Calculated properties

Within r2SCAN, SrCu2PdO4 (space group P42/mmc, no. 131) is found to have a magnetic moment of 0.0 Bohr magnetons per atom.
CaSiB3 (space group P4/mbm, no. 127) was studied in r2SCAN, where its formation energy equals -0.4 eV/atom.
Within r2SCAN, NaRhGe (space group I4/mmm, no. 139) is found to have a magnetic moment of 0.0 Bohr magnetons per atom.
Within r2SCAN, Cs5Al2F11 (space group P4/mmm, no. 123) is found to have a volume per atom of 18 Å³ per atom.
Within PBE, CaBeF4 (space group Fmm2, no. 42) is found to have a volume per atom of 12 Å³ per atom.
CsBaCl3 (space group Cmcm, no. 63) was studied in PBE, where its volume per atom equals 40 Å³ per atom.
CsNaThF6 (space group Cc) was studied in r2SCAN, where its volume per atom equals 18 Å³ per atom.
Li2LaPd2 (space group I4/mmm, no. 139) was studied in PBEsol, at 300 K with vibrations, where its PBEsol volume at room temperature including vibrational effects equals 19.32 Å³ per atom.
Hg4MnSe5 (space group R3m, no. 160) was studied in r2SCAN+rVV10, where its theoretical density equals 7.40 g cm⁻³, its E_hull (compound itself excluded from the hull) equals 32 meV/atom, its cohesive energy Ec equals 2.35 eV/atom and its DOS at EF equals 0.01 per eV per atom.
MnRhTe (space group F-43m, no. 216) was studied in r2SCAN, where its theoretical density equals 8.20 g cm⁻³, its E_hull (compound itself excluded from the hull) equals 23 meV/atom, its cohesive energy Ec equals 4.10 eV/atom and its DOS at EF equals 0.43 per eV per atom.
Within r2SCAN, Li3EuCu5 (space group R-3m, no. 166) is found to have a magnetic moment of 0.8 Bohr magnetons per atom.
Within PBE, CsCl (space group P63/mmc, no. 194) is found to have a calculated electronic band gap of 4.5 eV. When CsCl (Pm-3m) is measured, the band gap is 8.2 eV.